Within rigid-ion Morse (force field), gahnite (ZnAl₂O₄) (uniaxial ε_[111] = -2.25%, ε⊥ = 0) is found to have an energy relative to the unstrained cell of 5.989 meV/atom and a uniaxial stress, positive in tension of -9.225 GPa.

rock-salt SrO (Fm-3m) (+2.25% uniaxial strain along [001]) was studied in LDA, where its energy relative to the unstrained cell equals 4.437 meV/atom and its uniaxial stress, positive in tension equals 3.719 GPa.

Within LDA, Sc2Se3 (Immm) (-0.5% uniaxial strain along [010]) is found to have an energy relative to the unstrained cell of 0.302 meV/atom and a uniaxial stress, positive in tension of -0.856 GPa.

In4N2PSb (P3m1) (-3% biaxial strain in the (0001) plane) was studied in GAM (remark: doubtful), where its energy relative to the unstrained cell equals 12.64 meV/atom.

Within HSE06, Sc3Co2Ga (P4/mmm) (-3.6% uniaxial strain along [001]) (remark: doubtful) is found to have an energy relative to the unstrained cell of 9.894 meV/atom.

Within MACE-MPA-0 (machine-learned potential), GaBiO₄ (Cmmm) ([100], [001] shear strain component = +2.25%) is found to have an energy relative to the unstrained cell of 0.900 meV/atom and a shear stress of 1.030 GPa.

Ge3S5Se (Cm) (+3% biaxial strain in the (001) plane) was studied in SCAN+rVV10, where its energy relative to the unstrained cell equals 8.647 meV/atom and its mean in-plane stress, positive in tension equals 2.114 GPa.

CdZn₃Se₂Te₂ (Pm) ((010) in-plane biaxial strain of -3.6%) was studied in r²SCAN, where its energy relative to the unstrained cell equals 21.78 meV/atom and its mean in-plane stress, positive in tension equals -3.591 GPa.

Within SOGGA11, zinc-blende MgSe (F-43m) (+0.8% biaxial strain in the (001) plane) (remark: doubtful: the cells may be in different spin or electronic states, so their differences needn't come from the stated change) is found to have an energy relative to the unstrained cell of -7.300 meV/atom and a mean in-plane stress, positive in tension of 0.036 GPa.

Within LDA, LiBeAs (P4/nmm) ((100) in-plane biaxial strain of -3%) is found to have an energy relative to the unstrained cell of 13.21 meV/atom and a mean in-plane stress, positive in tension of -5.420 GPa.

Within rev-vdW-DF2, AlBN₂ (Cm) ((010) in-plane biaxial strain of +1%) is found to have an energy relative to the unstrained cell of 2.542 meV/atom and a mean in-plane stress, positive in tension of 4.737 GPa.

rock-salt GaN (Fm-3m) (+4.5% biaxial strain in the (110) plane, other dimensions held) was studied in TM, where its energy relative to the unstrained cell equals 57.77 meV/atom and its mean in-plane stress, positive in tension equals 21.41 GPa.

Within GGA-PBEsol, orthorhombic LaScO₃ (Pnma) ((001) in-plane biaxial strain of +1.6%) is found to have an energy relative to the unstrained cell of 5.336 meV/atom and a mean in-plane stress, positive in tension of 4.008 GPa.

Within r²SCAN, BeZnS₂ (R3m) ((0001) in-plane biaxial strain of -1.6%) is found to have an energy relative to the unstrained cell of 5.397 meV/atom and a mean in-plane stress, positive in tension of -3.050 GPa.

Within MS-PBEl, Ca₂SSe (R3̄m) (ε_[0001] = -1.5%, uniaxial) is found to have an energy relative to the unstrained cell of 1.381 meV/atom and a uniaxial stress, positive in tension of -1.179 GPa.

Within Stillinger-Weber (force field), CdZn₄SeTe₄ (R3m) ((101̄0) in-plane biaxial strain of +2.4%) is found to have an energy relative to the unstrained cell of 8.740 meV/atom and a mean in-plane stress, positive in tension of 2.074 GPa.

In₃Al₂P₂As₃ (R3m) ((0001) in-plane biaxial strain of -1%) was studied in GGA-PBEsol, where its energy relative to the unstrained cell equals 2.176 meV/atom and its mean in-plane stress, positive in tension equals -1.419 GPa.

Within HSE06, rock-salt ZrN (Fm3̄m) ([001], [110] shear strain component = +6.75%) (remark: doubtful) is found to have an energy relative to the unstrained cell of 20.91 meV/atom.

GaAl₂BP₄ (R3m) ((0001) in-plane biaxial strain of +1.2%) was studied in r²SCAN, where its energy relative to the unstrained cell equals 3.379 meV/atom and its mean in-plane stress, positive in tension equals 2.420 GPa.

B₄P₂AsSb (P4̄m2) (ε_[001] = -3%, uniaxial) was studied in GGA-PBEsol, where its energy relative to the unstrained cell equals 9.486 meV/atom and its uniaxial stress, positive in tension equals -7.335 GPa.

Within GGA-PBEsol, Mg₂Cd₃Se₃Te₂ (R3m) (uniaxial ε_[0001] = -3.6%, ε⊥ = 0) is found to have an energy relative to the unstrained cell of 8.734 meV/atom and a uniaxial stress, positive in tension of -2.619 GPa.

Within r²SCAN, InGaPAs (Pmm2) (ε_[001] = -1.2%, uniaxial) is found to have an energy relative to the unstrained cell of 0.828 meV/atom and a uniaxial stress, positive in tension of -0.856 GPa.

Bi₂OS₂ (Ibam) ([100], [001] shear strain component = +1.5%) was studied in PET-OMAD-S+D3(BJ) (machine-learned potential), where its energy relative to the unstrained cell equals 0.386 meV/atom and its shear stress equals 0.401 GPa.

Within GGA-PBEsol, YSc₂InN₄ (I4/mmm) (ε_[110] = +1%, uniaxial) is found to have an energy relative to the unstrained cell of 1.127 meV/atom and a uniaxial stress, positive in tension of 2.955 GPa.

SrCa5O6 (C2/m) (-1% biaxial strain in the (001) plane) was studied in SevenNet-0 (machine-learned potential), where its energy relative to the unstrained cell equals 1.920 meV/atom and its mean in-plane stress, positive in tension equals -2.110 GPa.

SrMgZn₂F₈ (Cmmm) ((001) in-plane biaxial strain of +0.8%) was studied in GGA-PBEsol, where its energy relative to the unstrained cell equals 0.702 meV/atom and its mean in-plane stress, positive in tension equals 1.066 GPa.

Mg₂CdZnO₄ (P4̄m2) (ε_[001] = +1%, uniaxial) was studied in optPBE-vdW, where its energy relative to the unstrained cell equals 0.184 meV/atom and its uniaxial stress, positive in tension equals 0.496 GPa.

cubic Na₃Sb (Fm3̄m) (ε_[001] = -0.5%, uniaxial) was studied in vdW-DF3-opt1, where its energy relative to the unstrained cell equals 0.023 meV/atom and its uniaxial stress, positive in tension equals -0.047 GPa.

Sn₂GeSi (Fmm2) ((100) in-plane biaxial strain of -1%) was studied in GFN1-xTB (tight binding) (remark: doubtful: it relaxed to a cell whose proportions differ from the given one's by over 8%), where its energy relative to the unstrained cell equals 0.595 meV/atom and its mean in-plane stress, positive in tension equals -0.330 GPa.

Within PET-OMat-S (machine-learned potential), LiAgGa₂Te₄ (I4̄) (ε_[110] = +1.2%, uniaxial) is found to have an energy relative to the unstrained cell of 0.555 meV/atom and a uniaxial stress, positive in tension of 0.464 GPa.

Within GFN1-xTB (tight binding), GaAl3As2PSb (Pm) (+1% biaxial strain in the (001) plane, other dimensions held) is found to have an energy relative to the unstrained cell of 2.213 meV/atom and a mean in-plane stress, positive in tension of 1.497 GPa.

Within PET-MAD-S 1.6 (machine-learned potential), Be3Zn3S5Se (P3m1) (-2% biaxial strain in the (0001) plane) is found to have an energy relative to the unstrained cell of 7.741 meV/atom and a mean in-plane stress, positive in tension of -3.651 GPa.